## hydroxylated monoclinic HfO2(001), with 7.6 bridging OH per nm², C atom (in C12H29N3Ta; bonded to 3 H and C; one of 7 alike) of the adsorbed product of the step O-H* + Ta(NtBu)(NEt2)3 → O-Ta(NtBu)(NEt2)2* + HNEt2, coverage 0.95 per nm²
r2SCAN on r2SCAN+rVV10 geometries results
remark: the product may have lower forms
ground-state Bader charge of C: 0.02 e
Bader charge of C with the core hole (hole charge included): -1.11 e
screening electrons gained by the adsorbate with the core hole (Bader count, which overstates charge transfer): 0.15
range of initial-state C 1s core-level shifts among like atoms (max − min): 0.52 eV

## SiClF3 adsorbed on Co/Si-terminated CoSi2(110)
rev-vdW-DF2 results
vibrational zero-point energy change accompanying adsorption: 0.02 eV
Bader net charge Q_ads: -0.05 e
adsorption-induced work function change at a coverage of one adsorbate per 1.21 nm²: -0.09 eV
top harmonic vibrational frequency of the adsorbed species: 965 1/cm

## the reaction NH3* → NH2* + H* on Ir(211) precovered with 1.6 (EtCp) per nm², 1.82 nm² cell
optB88-vdW//rev-vdW-DF2 results
remark: the same calculation in rev-vdW-DF2 missed its lab check on clean surfaces' barriers; any barrier to entering the layer is left out
transition-state energy referenced to the vapour-phase reactant: -0.20 eV

## α-cristobalite SiO2(101) with 4.9 single silanols per nm², band of the Si-O stretch of OH bonded to Hf and Si (one mode per cell) at the reacting site after the step O-H* + HfCp(NMe2)3 → O-Hf(NMe2)3* + CpH, 1.6 nm² cell
rev-vdW-DF2 results
remark: not checked against measurements; the product may have lower forms
IR intensity per cell from the dynamic dipole normal to the surface: 88 km/mol

## non-crystalline SiO₂ layer over a non-crystalline InGaZnO₄ underlayer, O vacancy with added S (charge 0; 1.5 Å into the amorphous InGaZnO4 from the interface; nearest its centre are S at 0.0 Å, In at 2.5 Å and In at 2.5 Å) in a stack
PBEsol on HSE06 geometries results
remark: atoms' shifts narrowly missed their lab check; one small model of the interface
defect-induced In 3d BE shift without final-state effects (mean of 2 atoms 2.5 Å from the defect center): 0.23 eV
defect-induced initial-state Zn 2p CLS of a single atom at 2.6 Å from the centre of the defect: 0.05 eV
defect-induced initial-state In 3d CLS of a single atom at 2.6 Å from the centre of the defect: 0.12 eV
defect-induced initial-state O 1s CLS of a single atom at 2.9 Å from the centre of the defect: -0.08 eV
defect-induced initial-state O 1s CLS of a single atom at 3.0 Å from the centre of the defect: -0.21 eV
defect-induced initial-state O 1s CLS of a single atom at 3.1 Å from the centre of the defect: -0.04 eV

## α-Al2O3 (space group R-3c), Au on Al's site, charge +1, spin 1/2, about C1 symmetry
DD-PBE0 on HSE06 geometries results
net unpaired spin on all aluminum atoms combined: -0.01 electrons
net unpaired spin on all gold atoms combined: 0.42 electrons
net unpaired spin on all oxygen atoms combined: 0.59 electrons

## pristine MgO(100), ordered monolayer of the phosphonic acid C10H6F17O3P (R-PO(OH)2 → RPO3H* + H*, R = 1H,1H,2H,2H-perfluorodecyl, H* on a surface anion), 2-molecule cell, 3.79 molecules/nm²
rev-vdW-DF2 results
remark: protons moved, so the layer isn't quite the equation's product; the molecules pull a cation off the surface, and may etch it
number of gauche torsions along the tails, N_g: 0 per cell
mean number of adsorbate–substrate bonds: 3.5 per molecule
mean bond length between adsorbate O and surface Mg: 2.10 Å

## a-InGaZnO₄ at a low density of 5.53 g/cm³, O atom (bonded to 1 Ga and 2 Zn; to 1 In, 1 Ga and 2 Zn without the defect; 2.76 Å from the defect) at an O vacancy with one H 2.7 Å away (charge -1; as H on metal; the missing O was bonded to 1 Ga and 2 Zn; the metals nearest to the vacant site are Ga at 1.4 Å, Zn at 1.8 Å, Ga at 2.9 Å, Zn at 3.4 Å and Ga at 3.7 Å)
r2SCAN results
remark: such values missed their lab check; a learned potential made the glass; metals trap two of the electrons, and in HSE06 such forms are almost never as stable as charge +1
C_Q(¹⁷O): 4.94 MHz
electric-field-gradient (EFG) asymmetry η: 0.42

## HI adsorbed on Ru(0001) precovered with 6.9 Cl per nm², 1.02 nm² cell
RPBE//rev-vdW-DF2 results
remark: the same calculation in rev-vdW-DF2 missed its lab check on clean surfaces; an adsorbed state may be short-lived
change in adsorption energy relative to the clean surface (positive = weaker binding): 0.78 eV

## V_O near the a-SiO₂/β-Ga₂O₃(010) interface, β-Ga₂O₃ side of interface 1, 5.3 Å deep, site bound to 3 Ga atoms
HISS results
remark: one site in one model; shallow levels aren't counted
stable charge state q for E_F at valence-band maximum of β-Ga₂O₃: 2 e
stable charge with the Fermi level at the CBM of β-Ga₂O₃: 0.00 e

## oxygen-vacancy–fluorine complex near the interface of an amorphous HfO₂ film on amorphous SiO₂, 5.5 angstroms inside the SiO₂ (amorphous) from interface 1
r2SCAN results
remark: one site in one model; not checked against measurements
passivation reaction energy referenced to F₂ molecules, with the Fermi level at mid-gap of amorphous HfO₂ (negative = exothermic): -3.45 eV
ΔE of the reaction defect + HF → passivated defect + 1/2 H₂ at E_F = midgap of amorphous HfO₂ (ΔE < 0 exothermic): -0.64 eV

## bare Cu(111) surface, one impact of a neutral 50 eV Ar atom, incident angle 75° (0° = normal), undeflected path 1.68 Å from one Cu and 0.98 Å from a second, both in the top layer, sample at 0 K, depths referenced to the topmost host atom, negative outward
r2SCAN molecular dynamics results
remark: one trajectory, not a mean
distance of the incident particle from the nearest target atom 25.9 fs into the simulation: 3.14 Å
distance of the incident particle from the nearest target atom 30.1 fs into the simulation: 3.07 Å
distance of the incident particle from the nearest target atom 59.7 fs into the simulation: 1.89 Å
distance of the incident particle from the nearest target atom 74.4 fs into the simulation: 1.72 Å
distance of the incident particle from the nearest target atom 85.8 fs into the simulation: 2.15 Å
distance of the incident particle from the nearest target atom 115.9 fs into the simulation: 3.17 Å